First-principles data

Ge(110), with one H on each top Ge atom, after adsorbing 0.7 O per nm², removal of one surface atom as Ge(g), 1.36 nm² cell
functional: HSE06//r²SCAN+rVV10
remark: not checked against measurements; an upper bound
energy required for removal at the least strongly held site found, any ligands being taken from the surface: 6.10 eV

initially clean Si(100)-p(2×2) with buckled dimers after adsorption of 1.7 S atoms per nm², removal of one surface atom as SiS(g), in-plane supercell area: 1.18 nm2
functional: RPBE//r²SCAN+rVV10
remark: not checked against measurements; an upper bound
energy required for removal at the least strongly held site found, any ligands being taken from the surface: 3.58 eV